Computed values

When Ag1 Au1 In2 O4 (P2/m) is calculated with HSE06, the harmonic average of the effective mass of holes over crystal directions is 0.507 m_0 and the excess enthalpy over a mechanical mixture of R3̄m AgInO₂ and R3̄m AuInO₂ is -14.62 meV per atom. We ran GGA-PBEsol on Al2 Ga3 N2 Sb3 (Cm) and found that its V/N is 20 A^3/atom. We ran HSE06 on Hf on the Eu site (Hf_Eu) in Eu1 Fe2 Si2 (I4/mmm) (1 in 5) (remark: doubtful: it includes the strain energy of another functional's geometry) and found that its substitution energy is 1.5 eV. When C1 Ge1 Si6(112̄0) surface (R3m) (9.2 Å film) is calculated with GGA-PBEsol, the surface energy σ is 1.3 J/m^2. We ran PBEsol+DMFT on a two-dimensional crystal of Ni5 Se2 Sn1 (I4/mmm) (2 layers) and found that its calculated E_g is 0.0 eV. We ran r²SCAN on neutral antisite Zn on the Hg sublattice (Zn_Hg) (site 1 of 2) in Hg2 Mg1 Te5 Zn2 (Cm) (30-atom cell, from the pure elements) and found that its energy of formation is -0.8 eV. When Ag1 Hf1 Zr1(100) surface (P4/nmm) (4.6 Å film) is calculated with HSE12, the calculated E_g is 0.0 eV. When Al5 Mn1 Pd4(110) surface (P4/mmm) (8.5 Å film) is calculated with HSE06, the net magnetic moment μ is 0.4 Bohr magnetons per atom. We ran HISS on Be2 S1 Se4 Zn3 (Cm) and found that its calculated E_g is 3.7 eV. When Al4 Nb11 Re1 (Immm) (close pair) is calculated with HSE06, the density of electronic states g(E) within roughly 0.4 eV on either side of the Fermi level is 0.868 states/eV per atom. We ran HSE06 on Sc substituting for W (next to 6 Se) in W3MoSe3Te5 (P3m1) (1 in 9) (remark: doubtful: it includes the strain energy of another functional's geometry) and found that its substitution energy is -1.5 eV. When Ba1 P2 Zr1(112̄0) surface (R3̄m) (5.9 Å film) is calculated with PET-OMAD-S (machine-learned potential), the surface energy σ is 1.0 J/m^2. We ran LDA on Co3 Mo1 W2(110) surface (Pmm2) (4.3 Å film) and found that its calculated E_g is 0.0 eV. When As2 Sc3(010) surface (Pnma) (3.9 Å film) is calculated with r²SCAN, the ⟨d_NN⟩ is 2.652 Å, the slab thickness d between the centres of the outermost atoms is 2.490 Å and the minimum interatomic distance is 2.629 Å. We ran PBEsol+DMFT on WPt6Ni (P4/mmm) and found that its largest persistent d-electron local moment in the paramagnet is 0.696 μB and its maximum instantaneous local moment of a d shell is 1.042 μB. We ran rVV10 on a sheet of Zr2TiSe6 (P-31m) (1 layer) and found that its heat of formation is -1.1 eV per atom.